compound; system; method; remark; activation energy Ea [eV]; Ea,rev (from the adsorbed products) [eV]
Cu(100) with 1.0×10¹⁴ Br/cm² on its terrace; etch step *CuBr + *Br → CuBr2(g) (the Cu is an adatom, and takes Br from the terrace), simulation cell with a 1.01 nm² cross-section parallel to the surface; r2SCAN+rVV10; "not checked against measurements; a higher saddle may lie on the way"; 0.17; 0.08